* Cu$_2$GaBSe$_4$ [I-4], (101) face, outermost layer Se, subsurface Ga, from the bulk band edges: r2SCAN electron affinity 3.76 eV
* monoclinic hafnium oxide [P2$_1$/c], oxygen–silicon complex (O$_{i}$–Si$_{Hf}$): HSE06 (remark: some electrons of Si_Hf–O_i(-4) may be the host's own; Si_Hf–O_i(-4) may not be converged) μ$_{spin}$(q = -4) 0 Bohr magnetons
* ordered Cd$_{0.5}$Zn$_{0.5}$S [Pmc2$_1$], vacant zinc site (Va$_{Zn}$): r²SCAN with HSE06 band edges (remark: further charges may be stable) (1−/2−) level relative to the valence band maximum 1.15 eV, (1−/2−) level's depth below the conduction band minimum 1.47 eV
* ZrCr2 [I41/amd], (101) surface, ending in half a plane of Cr over Zr: r2SCAN direction-averaged surface stress (tensile positive) 0.4 N/m
* SiAsTe$_3$ [R-3]: HSE06 calculated monolayer bandgap E$_g$ 1.64 eV
* Sc$_2$V$_2$O$_7$ [P-1], (001) face, outermost layer O, subsurface ScO, from the bulk band edges: HSE06 electron affinity 3.38 eV
* AgZn$_2$GaO$_4$ [I-42m], (101) face, outermost layer half a layer of Ag, subsurface O, from the bulk band edges: r2SCAN electron affinity 5.34 eV
* Ag$_2$MgSiS$_4$ [I-4], fluorine on the sulfur site (F$_{S}$): r²SCAN with HSE06 band edges (1+/1−) level relative to the valence band maximum 2.08 eV, (1+/1−) level's depth below the conduction band minimum 0.85 eV
* SrAgScSe$_3$ [Pnma], vacant selenium site (Va$_{Se}$), site 4c at 0.12 0.25 0.87: r²SCAN with HSE06 band edges (remark: further charges may be stable) photoluminescence linewidth at 300 K for recombination of a conduction-band electron with the defect in charge state +2 0.42 eV
* CdI2-type MgI2 [P-3m1], (10-11) surface, ending in I over Mg: r²SCAN+rVV10 direction-averaged surface stress (tensile positive) 0.2 N/m
* TaWIr$_6$ [P-6m2], (10-11) face, outermost layer 2 Ir, subsurface WIr and, on the other side, outermost layer 2 Ir, subsurface TaIr: r2SCAN surface energy averaged over both terminations 3.48 J m⁻², isotropic part of the mean tensile surface stress 4.2 N/m
* Cu$_2$MgSiSeS$_3$ [Cm], nitrogen on the selenium site (N$_{Se}$), in the growth that favours it most: r²SCAN with HSE06 band edges (remark: further charges may be stable) ΔE$_f$(q = 0) with the Fermi energy at the VBM 2.61 eV, ΔE$_f$(q = -1) with the Fermi energy at the VBM 3.23 eV
* Sc6Rh7Al16 [Fm-3m], (110) surface, ending in Sc2Rh3Al8 over 2 Al: r2SCAN work function φ 4.50 eV
* ScRuPdGa [F-43m], (100) face, outermost layer RuPd, subsurface ScGa and, on the other side, outermost layer ScGa, subsurface RuPd: r2SCAN surface energy averaged over both terminations 2.10 J m⁻², isotropic part of the mean tensile surface stress 2.5 N/m
* Tl$_4$SiS$_4$ [Cc], selenium on the sulfur site (Se$_{S}$), site 4a at 0.35 0.35 0.63, in the growth that favours it most: r²SCAN+rVV10 with HSE06 band edges (remark: further charges may be stable) formation energy (E$_F$ = E$_g$/2) -0.01 eV
* VRuAs [F-43m], (311) face, outermost layer V, subsurface As, from the bulk band edges: r2SCAN ionisation energy 4.84 eV